With TM, we obtain for Sc3Sb2Se (P-3m1) a formation energy per atom of -1.21 eV per atom.